Calculated properties

GGA-PBEsol gives Se incorporated on the Br sublattice (2-fold site) in KBr3 (R-3m, #166) (1 in 24) a total spin moment m_s of the cell of 1 μB and a largest atomic spin magnetic moment of 0.539 μB.

r2SCAN+rVV10 predicts that a neutral Zr-site vacancy in VZrO4 (C2/m, #12) (36-atom cell) has a total spin moment m_s of the cell of 2 μB and a largest atomic spin magnetic moment of 0.753 μB.

GGA-PBEsol predicts that a neutral Si vacancy in Ca3SiO (Pm-3m) (40-atom cell) (remark: doubtful: the cell isn't fully relaxed) has a total spin moment m_s of the cell of 0.065 μB and a largest atomic spin magnetic moment of 0.001 μB.

GGA-PBEsol predicts that Sn incorporated on the As sublattice in Tl3AsS3 (R3m, #160) (under +1.6% of biaxial strain in the (0001) plane, 1 in 4) has a total spin moment m_s of the cell of 0.999 μB and a largest atomic spin magnetic moment of 0.200 μB.

LDA gives a neutral Sn-site vacancy in SnPbZn2Rb4 (Amm2, #38) (32-atom cell) (remark: doubtful) a total spin moment m_s of the cell of 0.000 μB.

GGA-PBEsol gives Re incorporated on the Mn sublattice in PtMn3 (Pm-3m, #221) (1 in 24) (remark: doubtful: the cells may be in different spin or electronic states, so their differences needn't come from the stated change) a total spin moment m_s of the cell of 9.697 μB.

SCAN+rVV10 gives Ti incorporated on the Cu sublattice in CuBS2 (I-42d, #122) (10% Ti) a total spin moment m_s of the cell of 2.926 μB and a largest atomic spin magnetic moment of 1.632 μB.

HSE gives a neutral Cu interstitial defect in YSO (Cmce, #64) (36-atom cell) (remark: doubtful) a total spin moment m_s of the cell of 0.000 μB and a largest atomic spin magnetic moment of 0.000 μB.

CAM-B3LYP predicts that In incorporated on the Zn sublattice (site 3 of 3) in Zn3S2Se (Cmc2_1, #36) (8.33% In) (remark: doubtful) has a total spin moment m_s of the cell of 0.000 μB and a largest atomic spin magnetic moment of 0.000 μB.

GGA-PBEsol predicts that a neutral vanadium-site vacancy in VTa3N4 (P-6m2, #187) (32-atom cell) (remark: doubtful: the moment doesn't fit the electron count, so bands are partly filled on this k-mesh) has a total spin moment m_s of the cell of 1.25 μB and a largest atomic spin magnetic moment of 0.345 μB.

LDA gives Br incorporated on the S sublattice (3-fold site) in Sb2STe2 (Cm, #8) (1 in 6) (remark: doubtful) a total spin moment m_s of the cell of 0.000 μB and a largest atomic spin magnetic moment of 0.000 μB.

GGA-PBEsol predicts that Cr incorporated on the Al sublattice in 413 MAX phase AlTi4N3 (25% Cr) (remark: doubtful: the moment doesn't fit the electron count, so bands are partly filled on this k-mesh) has a total spin moment m_s of the cell of 2.788 μB and a largest atomic spin magnetic moment of 2.492 μB.

r2SCAN+D3(BJ) predicts that a neutral Cd-site vacancy (site 1 of 2) in Zn4Cd2MgS7 (Cm, #8) (28-atom cell) (remark: doubtful: the moment doesn't fit the electron count, so bands are partly filled on this k-mesh) has a total spin moment m_s of the cell of 1.835 μB and a largest atomic spin magnetic moment of 0.325 μB.

r2SCAN+rVV10 gives a neutral F interstitial in KAgRuF6 (P312) (27-atom cell) a total spin moment m_s of the cell of 7 μB and a largest atomic spin magnetic moment of 1.496 μB.

PBEsol+U gives a neutral Co-site vacancy in a sheet of CoTeMoO6 (36-atom cell) (remark: not the ground state) a total spin moment m_s of the cell of 11 μB and a largest atomic spin magnetic moment of 3.055 μB.

GGA-PBEsol predicts that Y incorporated on the Sr sublattice in MoSrF6 (P312, #149) (1 in 6) has a total spin moment m_s of the cell of 13 μB and a largest atomic spin magnetic moment of 1.316 μB.

r²SCAN gives Lu incorporated on the La sublattice in AlMnLa3S7 (P6_3, #173) (1 in 6) (remark: not the ground state) a total spin moment m_s of the cell of 10 μB and a largest atomic spin magnetic moment of 4.386 μB.

GGA-PBEsol gives a neutral He interstitial defect in AlMnTlF6 (P312, #149) (27-atom cell) a total spin moment m_s of the cell of 15 μB and a largest atomic spin magnetic moment of 4.354 μB.

MS2 gives a neutral Sb-site vacancy (site 3 of 3) in Al5GaAs3Sb3 (Pm, #6) (24-atom cell) (remark: doubtful) a total spin moment m_s of the cell of 0.333 μB and a largest atomic spin magnetic moment of 0.031 μB.

HSE predicts that Sn incorporated on the Ir sublattice in IrFeCa2O6 (C2/m, #12) (1 in 4) (remark: not the ground state; doubtful) has a total spin moment m_s of the cell of 13 μB and a largest atomic spin magnetic moment of 4.184 μB.

LDA gives a neutral Sb-site vacancy (site 2 of 4) in Al4InAsSb4 (R3m, #160) (70-atom cell) (remark: doubtful) a total spin moment m_s of the cell of 0.256 μB and a largest atomic spin magnetic moment of 0.052 μB.

HSE gives a neutral In self-interstitial in InIr2O6 (P-31m, #162) (27-atom cell) (remark: doubtful) a total spin moment m_s of the cell of 2 μB and a largest atomic spin magnetic moment of 0.641 μB.

r2SCAN+D3(BJ)-ATM gives Li substituting for Mg (site 2 of 2) in Mg3ZnO4 (C2/c) (1 in 12) (remark: doubtful: the moment doesn't fit the electron count, so bands are partly filled on this k-mesh) a total spin moment m_s of the cell of 0.841 μB and a largest atomic spin magnetic moment of 0.150 μB.

r2SCAN+D3(BJ) predicts that Si substituting for Mo in 3R-MoS2 (R3m) (1 in 12) has a total spin moment m_s of the cell of 2 μB and a largest atomic spin magnetic moment of 0.283 μB.